Computed values

r²SCAN+U predicts that V(SeO3)2 (P21/c) has a Js of 0.086 T.

DFT (r2SCAN) gives Ni6SbAs (P4/mmm) a Js of 0.13 T and a degree of spin polarisation at the Fermi energy of 16 %.

DFT (r2SCAN) predicts that Zr2Co2Ga (No. 71) has a Js of 0.23 T and a degree of spin polarisation at the Fermi energy of 24 %.

DFT (r2SCAN) gives Sc6Co5Al (No. 71) a Js of 0.15 T and a degree of spin polarisation at the Fermi energy of 1 %.

DFT (r2SCAN) predicts that VCoNi2 (No. 123) has a Js of 0.029 T and a degree of spin polarisation at the Fermi energy of 92 %.

r²SCAN+U predicts that Ba2MnRhO6 (No. 225) has a Js of 0.53 T and a degree of spin polarisation at the Fermi energy of -52 %.

r²SCAN+rVV10 gives Cs3Sc2CrSe6 (No. 12) a Js of 0.10 T.

DFT (r2SCAN) gives FePt2 (I41/amd) a Js of 1.08 T and a degree of spin polarisation at the Fermi energy of -32 %.

DFT (r2SCAN) gives Rb2NaEuF6 (I4/m) a Js of 0.40 T.

r²SCAN+U predicts that Cr2P3TeO12 (No. 9) has a Js of 0.051 T.

r²SCAN+rVV10 gives Ba2Sr5Sb3O2 (I4/mmm) a Js of 0.021 T and a degree of spin polarisation at the Fermi energy of 64 %.

DFT (r2SCAN) predicts that RbCuPa2S5 (I4/mcm) has a Js of 0.12 T and a degree of spin polarisation at the Fermi energy of 88 %.